According to MS1, a neutral selenium vacancy defect (v_Se) (site 3 of 3) in a sheet of HfSnSSe3 (24-atom cell) (remark: doubtful) has an electron affinity of 5.09 eV.
According to optPBE-vdW, a neutral zinc vacancy defect (v_Zn) (3-fold site) in Ba3Zn4Si4 (space group Immm) (33-atom cell, from the pure elements) (remark: doubtful: it includes the strain energy of another functional's geometry) has an energy of formation of 1.25 eV.
At the r²SCAN level, Fe3Sn7 (space group Im-3m) shows a lattice parameter a of 9.171 angstrom.
According to SevenNet-0 (machine-learned potential), ordered Mg0.5Zn0.5Se (space group Pmn2_1) has an atomic volume of 25.3 Å³ per atom.
At the HSE06 level, a neutral indium vacancy defect (v_In) (site 1 of 4) in In4Al3P4As3 (space group P1) (28-atom cell, from the pure elements) (remark: doubtful: it includes the strain energy of another functional's geometry) shows an energy of formation of 4.83 eV.
According to HSE06, the (010) surface of Ca6SeTe5 (space group C2/m) (6.6 Å film) has a theoretical bandgap energy of 1.71 eV.
According to HSE03, HfZr2NbN4(110) (space group P4/mmm) (11.2 Å film) has a theoretical bandgap energy of 0.00 eV.
According to PBEsol+SOC, Sr2CuP2O8(001) (space group C2/m) (6.3 Å film) (remark: not the ground state) has a largest atomic spin magnetic moment of 0.591 Bohr magnetons and a largest orbital moment magnitude on any atom of 0.031 Bohr magnetons.
According to PBEsol, V5Al4 (space group I4/mmm) has an atomic volume of 13.9 Å³ per atom.
According to HSE06, LaScNiS3(010) (space group P2_1/m) (7.5 Å film) has a theoretical direct band gap of 1.016 eV.
At the PBEsol level, ScTiN (space group Pnma) shows a density of states within about 0.4 eV of the Fermi energy of 0.778 states/eV per atom.
At the r²SCAN level, rutile hafnia(001) (space group P4_2/mnm) (4.8 Å film) shows an E_surf of 2.58 J m-2.